First-principles data

KNaLi12S7 [I4mm] / r2SCAN+rVV10 / total magnetic moment per atom 0.0 μ_B/atom
cubic Mg-Rh-Ga compound MgRh2Ga [Fm-3m] / PBEsol / total magnetic moment per atom 0.0 μ_B/atom